Simulation summary

formula & space group & system & theory & remark & result \\
\hline
MgLa4Cu & P4/mmm & (110) surface, 10.4 Å film & DFT (PBEsol) & - & WF 3.04 eV \\
Ir4Ni & C2/m & Mn substituting for Ir, 1 in 24 & DFT (r2SCAN) & doubtful & ΔE$_{sub}$ -1.03 eV \\